Simulation summary

Q: What does r²SCAN give for NiIr2Se4 (C2/m)?
A: The mean distance from the Ir site to its 7 nearest neighbours is 2.551 Å.